Formula & Symmetry & System & Theory & Volume [Å³/atom] \\
\hline
inverse Heusler Fe2CoSi & F-43m & +2% biaxial strain in the (001) plane & LDA & 10.4 \\
Sc3RhIr2Ge3 & Amm2 & - & SevenNet-l3i5 (machine-learned potential) & 16.8 \\